First-principles data

With HSE06, we obtain for Ti<sub>8</sub>Ir<sub>3</sub>Cu<sub>5</sub> in P4mm a calculated energy gap of 0.00 eV.
With LDA, we obtain for SnGeP4Te8 in C2/m (on the lattice of SnGeAs4Te8) (remark: doubtful: the gap is so narrow that the bands may be crossed or inverted) a calculated direct gap E<sub>g</sub>,dir of 0.149 eV.
With LDA, we obtain for Cd<sub>4</sub>SnS<sub>5</sub> in R-3m a cell volume per atom of 20.2 Å^3/atom.
Calculations on Hf2GeSi2 in P4/mbm with OFR2 yield an enthalpy of formation of -0.34 eV atom⁻¹.